Task: estimate the r²SCAN result for BaZrO3 [Imma].
Answer: ν of the strongest IR band 198 cm-1, integrated molar absorption coefficient of the strongest IR band 1120 km/mol, infrared intensity sum 6862 km/mol and highest infrared-active longitudinal optical mode frequency 691 cm-1